DFT results

With DFT-r2SCAN, we obtain for cubic AuLaSrGe (space group F-43m) a ΔHf of -0.8 eV atom⁻¹.